Computed values

formula	space group	case	theory	remark	result	measured
(Al_Hf, V_O) defect pair at the 180° domain wall parallel to (010) in the polar orthorhombic Pca2₁ phase of Hf0.5Zr0.5O2	-	with the tetragonal pattern reversed and the polar layers in register, which is locally Pbca, cations ordered in planes that alternate along c, charge +1, defect at (0, 0, 0) and (-0.25, -0.25, -0.25) of the non-polar parent's cell, 3-fold O site, one defect per 53 Å² of wall	HSE06 on r2SCAN+rVV10 geometries	not checked against measurements; the defect partly reverses its neighbours; the defect changes its form as the wall passes; the defect's form is only metastable; uncorrected for its images' field, which can attract the wall	absolute domain-to-domain energy difference of the defect 0.221 eV	-
polar orthorhombic (Pca21) HfO2 with La on 6.25% of the cation sites and compensating vacancies on 1.56% of the O sites	-	(111) film at +1% biaxial strain, one quasi-random Hf30La2O63 cell	PBEsol	not checked against measurements	lattice constant a 5.278 Å; cell length b 5.066 Å; unit-cell dimension along the c axis 5.107 Å	-
C5H4Me adsorbate layer on the (111) facet of Ir	-	1.03 nm² cell	r2SCAN+rVV10//rev-vdW-DF2	not checked against measurements; a forced packing, past saturation	ΔE_f per adsorbate at 3.9 nm^-2 vs. CH4(g) and H2(g), mean 5.94 eV	-
monoclinic hafnium(IV) oxide	P21/c	N interstitial defect, charge +1, C1 symmetry, local vibrational mode: the only one	HSE06 at r2SCAN's lattice	its lab check passed, but had no case like this	harmonic vibrational frequency 945 1/cm	-
gaseous CHF2Br⁺	-	doublet, cation of: bromodifluoromethane	ωB97X-D3(BJ)	-	zero point energy (ZPE) 0.606 eV; harmonic frequency of the softest vibrational mode 124 1/cm; highest vibrational frequency in the harmonic approximation 3198 1/cm	-
RhAl(110) slab with Al/Rh termination carrying adsorbed Al(CH3CH(CH2)CH3)3	-	-	rev-vdW-DF2	some starts fell apart, so it may be short-lived	intra-adsorbate C–H bond length 1.15 Å	-
chlorine substituting for oxygen in amorphous indium gallium zinc oxide (In:Ga:Zn = 5:1:6)	-	at an O site originally bonded to Ga at 1.87 Å, Zn at 2.02 Å, Zn at 2.10 Å, Zn at 2.14 Å, Fermi level at the conduction band minimum, against ½Cl2 and ½O2	DD-PBE0	a learned potential made the glass; not checked against measurements; one site in one model; may include the glass's own relaxation	energy required to form the defect in charge state +1 1.38 eV; energy required to form the defect in charge state -1 2.46 eV	-
gas-phase ion-pair formation e⁻ + ZnMe(hfac) → Zn(hfac)⁻ + CH3⁺ + e⁻	-	hfac: hexafluoroacetylacetonato	PBE0-D3(BJ)//ωB97X-D3(BJ)	not checked against measurements	minimum energy thermochemically required for the reaction at 0 K 10.74 eV	-
Si-terminated IrSi(011) slab (axes b < a < c) carrying adsorbed CH3NCH	-	-	rev-vdW-DF2	this method missed its lab check	E_form (ref. CH4(g), NH3(g), H2(g)) 1.47 eV	-
gaseous MoCpI(CO)2	-	-	PBE0-D3(BJ)//ωB97X-D3(BJ)	-	spin-state energy of the triplet with respect to the singlet 4.8 kJ/mol	-
β-Si3N4(0001) (6.0 NH2/nm², 6.0 NH/nm²)	-	F atom (in F5H5HfN3W; bonded to W; accepting an H bond from N; one of 3 alike) of the adsorbed product of the step Hf-N-H* + WF6 → Hf-N-WF5* + HF (earlier: HfCl4 binds at N-H and loses Cl as HCl, then NH3 replaces the grafted group's Cl with NH2, releasing HCl (three times)), coverage 0.67 per nm²	HSE06 ΔSCF on r2SCAN+rVV10 geometries	not checked against measurements; the product may have lower forms	F 1s core-electron binding energy shift (ΔCEBE) relative to F bound to W in an isolated WF6 molecule -4.46 eV	-
amorphous Ga-Zn oxide (Ga:Zn = 2:1)	-	Ga atom (bonded to 4 O; 2.01 Å from the defect) at an O vacancy (charge +2; the missing O was bonded to 3 Ga; nearest metals Ga at 2.0 Å, Ga at 2.2 Å, Ga at 2.4 Å, Zn at 3.1 Å and Ga at 3.1 Å)	r2SCAN	not checked against measurements; a learned potential made the glass; without the cell's charged background, about 0.2 eV higher per unit of positive charge; with the core hole its sign may differ	initial-state gallium 1s core-electron binding energy minus its mean value in the film without defects 0.29 eV; initial-state Ga 1s core-level shift (CLS) from the same atom's binding energy in the pristine structure 0.49 eV	-
germanium	Fd-3m	in tension along [210], other stresses relaxed	PBEsol	the same calculation in r2SCAN missed its lab check	theoretical tensile strength, taken at the first true-stress peak 11.5 GPa	-
clean Cu(111)	-	N atom (bonded to 3 C; one of 2 alike) of intact adsorbed 1,3-dimethylimidazol-2-ylidene, coverage 1.14 per nm²	RPBE ΔSCF on r2SCAN+rVV10 geometries	not checked against measurements; the hole is probably overscreened in this small cell	core-level N 1s binding-energy shift (relative to N bonded to 3 C in gaseous IMe, after adding the adsorbate-free surface's work function) -0.17 eV	-
3C-carborundum	F-43m	-	RPBE//rev-vdW-DF2	on a k-mesh that can miss the band edges	theoretical band gap E_g 1.38 eV	band gap = 2.2 eV (3C, bulk)
reaction RhS(g) + e⁻ → Rh⁺(g) + S⁻(g) + e⁻	-	-	PBE0-D3(BJ)//ωB97X-D3(BJ)	not checked against measurements; an atom's spin-orbit lowering may be too small	minimum energy thermochemically required for the reaction at 0 K 9.01 eV	-